Calculated properties

- hexagonal wurtzite AlN containing yttrium on 25% of cation sites, arranged as whole columns along [0001], σ = 0, Al₃₆Y₁₂N₄₈ cell, uniform +P → layered hexagonal → −P switching: r²SCAN (remark: not checked against measurements) switching barrier 316.9 meV per formula unit, energy of the reversed state relative to the start, with the dopants left in place 0.0 meV per formula unit
- an isolated pair of neutral Ru and Cd atoms, lowest electronic state found, relative to the separate atoms: scalar-relativistic PBE0 (remark: not checked against measurements) interaction energy (0.35 Å apart) 8351.8 eV, interaction energy (0.4 Å apart) 5722.8 eV, interaction energy (0.45 Å apart) 4091.8 eV, interaction energy (0.5 Å apart) 3028.0 eV, interaction energy (0.6 Å apart) 1731.6 eV, interaction energy (0.7 Å apart) 998.6 eV
- a-TiO₂ (4.1 OH/nm²), reaction O-H* + Ru(tmm)(CO)3 → O-Ru(CO)3(tmm·H)* (Ru(tmm)(CO)3 = tricarbonyl(trimethylenemethane)ruthenium) at a full inhibitor layer of 3-hexyne (bound by hexyne + H* → C6H11*; 2.7 per nm²), less one molecule per cell,, supercell area of 1.46 nm²: ωB97M-V//r2SCAN+rVV10 (remark: not checked against measurements; its electronic state is in doubt; one patch of a glass that a learned potential made) transition-state energy (relative to the separated reactants) 0.67 eV, activation barrier (from the adsorbed state) 1.45 eV
- otherwise H-terminated 4H-SiC(000-1) with bilayer steps, reaction F* + H* → HF(g) (recombinative desorption) at an atom of a step's edge and a top atom bonded to it (Si-F and C-H), surface supercell of 2.62 nm²: r2SCAN+rVV10 (remark: the saddle may be that of another motion) F-H distance at the transition state (a bond that the reaction forms) 0.94 Å, C-H distance at the transition state (a bond that the reaction breaks) 3.59 Å, Si-F distance at the transition state (a bond that the reaction breaks) 4.50 Å, lower bound on the transition state's imaginary frequency 28 cm-1
- 3C-SiC (F-43m) with Sn on 1.56% of the C sites (7.6×10²⁰ cm⁻³), periodic array of neutral dopants, at the undoped r2SCAN lattice, no spin-orbit coupling: TASK on r2SCAN geometries (remark: the same calculation in HSE06 missed its lab check; other states lie between the host-like edges) calculated change in the band gap on doping (between the host-like band edges) 0.111 eV
- O-site vacancy in amorphous quaternary In–Ga–Zn–O, In:Ga:Zn = 5:1:3, averaged across sites: DD-PBE0 (remark: a learned potential made the glass; not checked against measurements; leaves out sites that trap nothing, so probably too deep for the whole film; some of its traps are shallow in r2SCAN, and may ionise in a larger cell) transition level below conduction band (+2/0) -0.06 eV, transition level below conduction band (+2/0, after any downhill hop at each charge) -0.30 eV, transition level below conduction band (+2/0, with both charges kept at one site) 0.10 eV
- amorphous In-Zn oxide (In:Zn = 1:1), O atom (bonded to 3 In and 1 Zn; 2.96 Å from the defect) at interstitial H (charge -1; as H on metal; nearest metals Zn at 1.6 Å, In at 2.1 Å, In at 2.3 Å, Zn at 2.6 Å and Zn at 3.1 Å): LAK on r2SCAN geometries (remark: such values missed their lab check; a learned potential made the glass; usually not the lowest form at this charge; includes a lasting rearrangement of the glass) quadrupole coupling C_Q of ¹⁷O 2.64 MHz
- gaseous GaMe2(iBu), name: isobutyldimethylgallium: ωB97M-V//ωB97X-D3(BJ) vertical ionization energy 9.01 eV
- dried amorphous SiO2, with strained, exposed Si and 1.4 free OH per nm², full inhibitor layer of aniline (bound by aniline → C6H6N* + H*, opening a bond of the surface), 1.45 nm² cell, 1.4 molecules per nm²: rev-vdW-DF2//r2SCAN+rVV10 (remark: r2SCAN+rVV10 missed its lab check on layers' densities and losses; one more molecule would fit; one patch of a glass that a learned potential made; sensitive to the site; the layer with a gap isn't in its best packing; the slab has a lower form) reaction energy of putting back the most weakly held molecule -2.67 eV
- amorphous 2:1:2 indium-gallium-zinc oxide, O atom (bonded to 1 In, 1 Ga and 2 Zn; 3.93 Å from the defect) at interstitial H (charge -1; as a hydroxyl; nearest metals Zn at 2.4 Å, In at 2.5 Å, Zn at 2.7 Å, Zn at 2.7 Å and In at 2.9 Å): r²SCAN (remark: not checked against measurements; a learned potential made the glass; metals trap two of the electrons, and in HSE06 such forms are almost never as stable as charge +1; includes a lasting rearrangement of the glass; without the cell's charged background, about 0.2 eV higher per unit of positive charge; with the core hole its sign may differ) initial-state O 1s binding-energy shift (relative to its element's mean in the defect-free film) 0.33 eV, initial-state O 1s binding-energy shift (relative to the same atom without the defect) 0.31 eV
- trigonal diniobium nitride (P-31m), Cu(Nb) defect: PBEsol on r2SCAN geometries (remark: not checked against measurements) solution energy (against bulk Cu and bulk Nb) 2.71 eV
- amorphous 2:1:1 indium-gallium-zinc oxide, 11 O atoms (those within 4 Å of the defect) at an O vacancy (charge +2; the missing O was bonded to 1 In and 2 Ga; nearest metals In at 2.1 Å, Ga at 2.6 Å, Ga at 2.7 Å, Zn at 3.2 Å and In at 3.3 Å): r²SCAN (remark: not checked against measurements; a learned potential made the glass; without the cell's charged background, about 0.2 eV higher per unit of positive charge) mean initial-state O 1s binding-energy shift (relative to the same atoms without the defect) 0.00 eV
- amorphous InGaZnO₄ quenched at 3 K/ps, O atom (bonded to 2 In and 1 Ga; 3.97 Å from the defect) at interstitial H (charge -1; as H on metal; nearest metals Ga at 1.6 Å, Zn at 2.0 Å, Zn at 2.4 Å, Ga at 3.1 Å and Zn at 3.1 Å): r²SCAN (remark: not checked against measurements; a learned potential made the glass; usually not the lowest form at this charge; without the cell's charged background, about 0.2 eV higher per unit of positive charge; with the core hole its sign may differ) initial-state O 1s binding-energy shift (relative to its element's mean in the defect-free film) -0.76 eV, initial-state O 1s binding-energy shift (relative to the same atom without the defect) 0.10 eV
- SiIN(CH₃)₂ on Si-terminated tetragonal MoSi₂(112): rev-vdW-DF2 (remark: some starts fell apart, so it may be short-lived) net Bader charge on the adsorbate -0.37 e, work function change on adsorption (one adsorbate per 1.24 nm²) -0.60 eV, highest harmonic wavenumber of the adsorbate 3028 cm-1
- gaseous 1-dimethylamino-2-propanol (Hdmap), C atom (bonded to 2 H, N and C), isolated-molecule calculation: r2SCAN+rVV10 shortest bond length C-H 1.09 Å, longest bond length C-H 1.11 Å, bond length C-N 1.46 Å, bond length C-C 1.52 Å
- amorphous Ga-Zn mixed oxide with a molar Ga-to-Zn ratio of 1:5, O atom (neighbours Ga at 1.77 Å (which has 3 O), Zn at 1.96 Å (4 O), Zn at 2.02 Å (4 O); 1.86 Å from the defect) at an O vacancy (charge +2; the missing O was bonded to 1 Ga and 2 Zn; nearest metals Zn at 2.0 Å, Ga at 2.0 Å, Zn at 2.5 Å, Zn at 3.2 Å and Ga at 3.2 Å): LAK ΔSCF on r2SCAN geometries (remark: not checked against measurements; a learned potential made the glass; without the cell's charged background, about 0.2 eV higher per unit of positive charge) core-level O 1s binding-energy shift (relative to its element's mean in the defect-free film) 0.72 eV